SrMgPd (No. 62)
functional: DFT (PBEsol)
volume: 24.1 Å³/atom

HgSnSe (No. 156), (11-20) surface, slab thickness = 8.3 Å
functional: hybrid DFT (HSE06)
electron affinity: 3.33 eV

Cu5Zn6 (No. 71), (001) surface, slab thickness = 11.3 Å
functional: hybrid DFT (HSE06)
density of states within about 0.2 eV of the Fermi level: 0.232 states/eV per atom

Ti6RuAlC4 (No. 187), neutral carbon vacancy (site 2 of 2), vs. pure elements, 48 atoms/cell
functional: DFT (PBEsol)
formation energy: 1.73 eV